Simulation summary

Within PBEsol on HSE06 geometries, substitutional platinum (Pt_C) in cubic diamond (carbon) (charge -2, spin 1, about C3v symmetry, nucleus: C with 4 C at 1.54 to 1.56 Å, 2.98 Å from the atom with the most spin, mean of 3 alike) (remark: the ground state is unsure) is found to have an isotropic ¹³C hyperfine coupling constant of 3.95 MHz, an anisotropic ¹³C HFC A_aniso (A∥ = A_iso + 2A_aniso) of -0.42 MHz and a N↑ − N↓ in the atom's Voronoi cell of 0.016 electrons. A native silicon interstitial (Si_i) in zinc-blende carborundum (3C polytype, charge +2, spin 1, about C3v symmetry, nucleus: C with 4 Si at 1.87 to 1.91 Å, 4.73 Å from the atom with the most spin, mean of 3 alike) was studied in r2SCAN on HSE06 geometries (remark: the ground state is unsure; the cell is far too small for this state; in a test radical the isotropic part was over 25% off the all-electron value), where its isotropic ¹³C hyperfine coupling constant equals 9.88 MHz and its anisotropic ¹³C HFC A_aniso (A∥ = A_iso + 2A_aniso) equals 0.02 MHz.